Simulation summary

Formula & Space group & Functional & Mean distance from the Lu site to its 6 nearest neighbours [Å] \\
\hline
Ga3 Lu1 O6 & Cm, #8 & DFT (PBEsol) & 2.167 \\